Simulation summary

r²SCAN+rVV10 run on HfThSi2O8 (I-4m2) finished: computed bandgap = 5.2 eV
rev-vdW-DF2 run on LiSbO2 (P4mm), sheet, 4 layers finished: computed bandgap = 0.7 eV
DFT (PBEsol) run on MnCo2 (P-3m1) finished: density of states at the Fermi level = 1.558 states/eV per atom, ⟨vF⟩ = 2.901 10⁵ m/s
vdW-DF-C09 run on WC-type MoP (11-20), 6.4-Å-thick slab (remark: doubtful: it includes the strain energy of another functional's geometry) finished: surface formation energy = 2.9 J/m2
DFT (PBEsol) run on TiMoC2 (R-3m) finished: density of states within about 0.4 eV of the Fermi energy = 0.344 states/eV per atom
DFT (PBE) run on HfSnS4 (1 1 0) (Imma), 7.8-Å-thick slab finished: surface formation energy = 0.3 J/m2
AM05 run on NaMo3S3 (P63/m), Ag atom occupying a Na lattice site (AgNa), substituted fraction x = 1/4 finished: net μ_spin per cell = 0.022 μB, maximum local spin moment = 0.003 μB
HSE06@PBE run on InAlAsP (11-20) (P3m1), 8.2-Å-thick slab finished: IP = 5.8 eV
DFT (PBEsol) run on MgZn2O3 (C2/m), neutral Zn vacancy (site 2 of 2), 24-atom cell finished: mean radial shift ⟨Δr⟩ of the defect's first neighbours (negative if inward) = 0.114 Å, maximum displacement of a host atom from its unrelaxed position = 0.129 Å
PET-OMat-S (machine-learned potential) run on BiSbSeTe2 (C2/m), two-dimensional crystal, 1-layer (remark: doubtful: it includes the strain energy of another functional's geometry) finished: formation energy = -0.2 eV per atom
SevenNet-l3i5 (machine-learned potential) run on HfTi3S2O6 (C2/m) finished: formation energy = -2.5 eV per atom
DFT (PBE) run on FeSi-type CoGe (0 0 1), 9.3-Å-thick slab finished: surface formation energy = 1.3 J/m2
SevenNet-l3i5 (machine-learned potential) run on rutile HfO2 (0 0 1), 4.8-Å-thick slab finished: surface formation energy = 2.2 J/m2
MS2 run on Au (1 1 1), 9.4-Å-thick slab finished: density of states within about 0.2 eV of the Fermi energy = 0.305 states/eV per atom
DFT (PBEsol) run on HfZrCN (P3m1) finished: formation energy = -1.3 eV per atom
HSE06 hybrid DFT run on Si2GeSn (11-20) (R3m), slab thickness 8.2 Å, H-passivated finished: IP = 5.0 eV
r2SCAN meta-GGA run on InAl2Sb3 (0 1 0) (Imm2), 13.5-Å-thick slab finished: IP = 4.9 eV
DFT (PBE) run on CaGa2 (P63/mmc), neutral Ca-site vacancy (VCa), supercell size: 24 atoms finished: density of states within about 0.4 eV of the Fermi energy = 0.253 states/eV per atom
DFT (PBEsol) run on Ti3CN2 (P-3m1), neutral native N interstitial (N_i), 24-atom simulation cell, with respect to the elemental phases (remark: doubtful: it includes the strain energy of another functional's geometry) finished: defect formation energy = 3.2 eV
WC run on rock-salt ZrC (Fm-3m) finished: density of states within about 0.4 eV of the Fermi energy = 0.166 states/eV per atom
HSE06@PBE run on Sn7ZnO8 (Cm), two-dimensional crystal, 1-layer (remark: doubtful) finished: electron affinity χ = 2.4 eV
DFT (PBE) run on AuPdSn2, (11-20) slab, approximately 8 Å thick, with Ag on the outermost Sn sites (remark: doubtful) finished: density of states within about 0.2 eV of the Fermi energy = 0.383 states/eV per atom
r2SCAN meta-GGA run on Y3AlN4 (P-43m), neutral interstitial F (F_i), supercell size: 32 atoms finished: computed maximum gap around the Fermi energy = 1.893 eV, computed E_gap (HOMO-LUMO) = 0.000 eV
BLYP run on CuInF4 (Cmmm) finished: maximum local spin moment = 0.153 μB
SCAN run on ScAl3O6 (Cm), neutral O vacancy (next to 1 Al and 2 Sc), 30-atom cell, from the pure elements (remark: doubtful: it includes the strain energy of another functional's geometry) finished: defect formation energy = 7.0 eV
HSE06@PBE run on Lu6TaNbO14 (C2/m) finished: computed bandgap = 5.0 eV
DFT (PBEsol) run on double perovskite Cs2AgInBr6 finished: average volume per atom = 33 Å^3/atom
HSE06 hybrid DFT run on orthorhombic CsPbBr3 (0 1 0) (Pnma), 4.5-Å-thick slab finished: computed minimum vertical band gap = 4.752 eV
DFT-LDA run on YIn3N4 (Pm-3m), neutral N-site vacancy (VN) (next to 4 In and 2 Y), 32-atom simulation cell, with respect to the elemental phases (remark: doubtful: it includes the strain energy of another functional's geometry) finished: defect formation energy = 1.5 eV
DFT-LDA run on CoNiAl2 (0 0 1) (P21), 13.7-Å-thick slab finished: density of states within about 0.2 eV of the Fermi energy = 0.696 states/eV per atom
r2SCAN meta-GGA run on LiCrO2 (C2/m), neutral O-site vacancy (VO), supercell size: 32 atoms finished: net μ_spin per cell = 0.000 μB, maximum local spin moment = 3.057 μB
DFT (PBEsol) run on Pb2P2S7 (0 0 1) (C2), 14.6-Å-thick slab finished: IP = 5.8 eV